First-principles data

[HSE06 on r2SCAN geometries] InGaZnO₄ (amorphous), In atom (bonded to 5 O and 1 H; to 5 O without the defect; 2.39 Å from the defect) at an O vacancy holding two H (charge +2; as one H on metal and a hydroxyl; the missing O was bonded to 1 In, 1 Ga and 1 Zn; nearest metals Ga at 1.8 Å, In at 2.4 Å, Zn at 2.5 Å, Zn at 3.0 Å and Ga at 3.6 Å) (remark: such values missed their lab check, which had only other elements; a learned potential made the glass): quadrupole coupling constant C_Q of ¹¹⁵In = -345 MHz